Calculated properties

DFT (r2SCAN) gives AlCu2InSe4 [Fmm2] an orientationally averaged effective hole mass (harmonic average) of 0.255 m_e.